DFT results

VFe6Pd12 (R-3); DFT-r2SCAN; formation energy: -0.15 eV per atom
Eu2Ir2GeC (Immm); DFT-r2SCAN; formation energy: -0.65 eV per atom
Cs2Rb2ZnBi2 (R-3m); r2SCAN+rVV10; formation energy: -0.48 eV per atom
Y3Co3Zn (Cmcm); DFT-r2SCAN; formation energy: -0.17 eV per atom
CoAuZn6 (P4/mmm); DFT-r2SCAN; formation energy: -0.06 eV per atom
Mg3Pt2Ag (P4/mmm); DFT-r2SCAN; formation energy: -0.68 eV per atom
Rb3Pa2UN6 (C2/m); DFT-r2SCAN; formation energy: -1.30 eV per atom
Ba3Pt2Ag2Zn4 (P-3m1); DFT-r2SCAN; formation energy: -0.41 eV per atom